Computed values

* the reaction TaH3(cyclo[CCHCHCHCH])(Cp)* → TaH3(Cp)* + cyclo[CCHCHCHCH]* on N-terminated ε-TaN(10-11): rev-vdW-DF2 (remark: the saddle has no imaginary mode on a rigid slab; the barrier may be too low, as DFT didn't follow the whole path) Ta-C distance in the transition state (breaking bond) 3.45 Å, net Bader charge on the adsorbate in the transition state -0.80 e, zero-point correction to the forward barrier -0.03 eV